First-principles data

When a (0001)-oriented surface of Au6GeBi2 [P-3m1, no. 164] (12.3 Å thick film) is calculated with HSE06, the work function Φ is 4.5 eV.
When a (110)-oriented surface of Pt2YMg [Fm-3m, no. 225] (9.4 Å thick film) is calculated with mBEEF, the work function Φ is 3.5 eV.